compound & symmetry & method & remark & formation enthalpy [eV atom⁻¹] \\
\hline
potassium lanthanum tin oxide KLaSn$_2$O$_6$ & C2/m & r2SCAN+D3(BJ) & doubtful: it includes the strain energy of another functional's geometry & -2.24 \\
InAg$_4$Sn intermetallic & C2/m & DFT (PBEsol) & - & -0.03 \\
ZrTa$_2$Ru$_6$In$_3$ intermetallic & Cmmm & DFT (PBEsol) & - & -0.35 \\
Al$_2$As$_2$In$_3$Sb$_3$ & Imm2 & WC & doubtful: it includes the strain energy of another functional's geometry & -0.14 \\
Au2CdZn & P4/mmm & LAK & doubtful: it includes the strain energy of another functional's geometry & -0.16 \\
OSc$_2$Si$_2$Sr$_2$ & I4/mmm & r2SCAN meta-GGA & - & -1.48 \\
Nb$_3$ZnPt$_4$ intermetallic & I4/mmm & RPA@r2SCAN & - & -0.53 \\
scandium niobium oxide Sc$_3$NbO & Pm$\bar{3}$m & DFT-LDA & - & -1.30 \\